With hybrid DFT (HSE06), we obtain for In₃GaAl₄Sb₃As₅ [#6] a ΔE_mix vs. Pm In₃GaAl₄Sb₈ and Pm In₃GaAl₄As₈ of 21.23 meV/atom.
Calculations on In3GaAl4SbAs7 [Pm] with DFT-PBEsol yield a ΔE_mix vs. Pm In₃GaAl₄Sb₈ and Pm In₃GaAl₄As₈ of 20.73 meV/atom.